DFT results

With DFT-PBEsol, we obtain for a freestanding sheet of zirconium molybdate an ionization energy of 8.83 eV. With DFT-PBEsol, we obtain for a freestanding sheet of ScFeCl6 (under an in-plane biaxial strain of -1%) an ionization energy of 7.26 eV.